TaSn$_{2}$ (101) surface (I4/mcm), 10.8 Å thick layer by HSE06 -> near-Fermi-level density of states (DOS, window half-width ≈ 0.2 eV) 0.417 states/eV per atom
Ti$_{2}$FePt (P4/mmm), point defect Zr$_\text{Ti}$, 1 in every 16 substituted by r²SCAN -> substitutional energy 0.4 eV
SnTiO$_{3}$ (010) surface (P2$_{1}$/m), 5.6 Å thick layer by HSE06 -> calculated minimum direct band gap 3.725 eV
Ag$_{5}$SnSe$_{6}$ (C2/m) by PET-OMat-S (machine-learned potential) -> ΔH$_{f}$ -0.1 eV atom⁻¹
V7Pt (Im-3m), Ni substituting for Pt, 1 in 4 by MS-PBEl (remark: doubtful: it includes the strain energy of another functional's geometry) -> substitutional energy 1.8 eV
Ti$_{2}$Si (I4/mcm) by SCAN+rVV10 -> near-Fermi-level density of states (DOS, window half-width ≈ 0.2 eV) 0.458 states/eV per atom
KAuC$_{2}$ (110) surface (P4/mmm), 6.0 Å thick layer by BEEF-vdW -> surface energy per unit area 0.2 J/m^2
Pd$_{4}$Ag (001) surface (Immm), 6.9 Å thick layer by HISS -> calculated band-gap energy 0.0 eV
CaMnF$_{6}$ (100) surface (C2/m), 11.7 Å thick layer by r2SCAN+rVV10 (remark: doubtful: it includes the strain energy of another functional's geometry) -> surface energy per unit area 0.4 J/m^2
YPd$_{7}$Si$_{2}$ (I4/mmm) by PBEsol -> volume per atom 16 Å³/atom
ZrCoZn (P-62m), (10-10) surface, 11.7 Å film by MACE-MPA-0 (machine-learned potential) -> surface energy per unit area 1.9 J/m^2
CaPdZn$_{2}$Ge (100) surface (Imm2), 6.2 Å thick layer by r²SCAN -> mean nearest-neighbour distance 2.572 Å, extent of the slab's atomic coordinates along the surface normal 4.753 Å, shortest nearest-neighbor distance 2.384 Å
GeSiCSn (I2$_{1}$2$_{1}$2$_{1}$), point defect N$_\text{C}$, 1 in every 8 substituted by PBEsol -> substitutional energy -0.9 eV
VPt14Ni (P4/mmm), neutral H interstitial, 32-atom cell by r²SCAN (remark: doubtful) -> near-Fermi-level density of states (DOS, window half-width ≈ 0.4 eV) 1.100 states/eV per atom, total magnetization of the cell 6.078 μ_B
HfCoNiIn (F$\bar{4}$3m) by PBEsol (remark: without LO-TO splitting) -> top zone-centre optical mode 200 cm⁻¹
NbCr6Sn3Ge3 (P3m1) by MACE-MPA-0 (machine-learned potential) -> ΔH$_{f}$ 0.1 eV atom⁻¹
black elemental phosphorus, point defect Bi$_\text{P}$, 1 in every 24 substituted by HSE06+D3(BJ) -> calculated width of the largest electronic gap close to E$_{F}$ 0.499 eV, calculated energy gap between occupied and unoccupied states 0.499 eV [experiment: undoped P (black phosphorus, Cmce): band gap = 0.31 eV (single crystal, direct, bulk)]
SrCu$_{2}$Sn (11$\bar{2}$0) surface (R$\bar{3}$m), 8.9 Å thick layer by r²SCAN -> near-Fermi-level density of states (DOS, window half-width ≈ 0.2 eV) 0.317 states/eV per atom
Ti2CuAl (Pmmm) by WC -> near-Fermi-level density of states (DOS, window half-width ≈ 0.4 eV) 0.911 states/eV per atom
YAuO (P4/nmm) by PBEsol -> min. optical phonon freq. at Γ (imag. as negative) 46.95 cm⁻¹
LuLi$_{3}$Ag$_{2}$ (C2/m) by PET-OMAD-S (machine-learned potential) -> bulk elastic modulus 41 GPa
CaCoSb2 (P4/nmm), Mn substituting for Co, 1 in 8 by PBEsol+DMFT -> largest paramagnetic-state d-shell local moment at long times 3.391 μ_B, largest unscreened (instantaneous) d-shell local moment 3.563 μ_B
Mg2CuGa8 (Cmmm) by HSE06 -> near-Fermi-level density of states (DOS, window half-width ≈ 0.4 eV) 0.311 states/eV per atom
AuSnBi (P3m1), point defect Li$_\text{Sn}$, 1 in every 9 substituted by r²SCAN (remark: doubtful) -> substitutional energy -0.5 eV
Y5AuCu4 (P4/mmm), (101) surface, 10.2 Å film by N12 (remark: doubtful: it includes the strain energy of another functional's geometry) -> surface energy per unit area 1.4 J/m^2
Ga$_{2}$PbBr$_{6}$ (R3), neutral point defect V$_\text{Br}$ (site 2 of 2), 36-atom supercell, referenced to the pure elements by rVV10 -> ΔE$_{f}$ 2.7 eV
Cs4HF3 (Pm-3m), neutral H vacancy, 32-atom cell, from the pure elements by SCAN+rVV10 (remark: doubtful: it includes the strain energy of another functional's geometry) -> ΔE$_{f}$ 1.0 eV
Co$_{2}$PtNi$_{2}$, thin film exposing the (001) face, ~8 Å thick ({110} of the parent tetragonal lattice), outermost Co replaced by Mn by HSE06 -> work function Φ 3.2 eV
YScAs (100) surface (P4/nmm), 8.1 Å thick layer by HSE06 -> near-Fermi-level density of states (DOS, window half-width ≈ 0.2 eV) 0.676 states/eV per atom
Hf$_{2}$Ni$_{2}$Zn$_{3}$ (001) surface (C2/m), 11.6 Å thick layer by r²SCAN -> surface energy per unit area 1.7 J/m^2
SnSi3C (Cm), neutral Si vacancy (site 4 of 6), 30-atom cell by HSE06 (remark: doubtful: the cells may differ in a second way, such as a distortion that only some of them made, so their differences needn't come from the stated change) -> near-Fermi-level density of states (DOS, window half-width ≈ 0.4 eV) 0.095 states/eV per atom
Ta$_{8}$Au (001) surface (I4/mmm), 5.1 Å thick layer by r²SCAN -> surface energy per unit area 2.9 J/m^2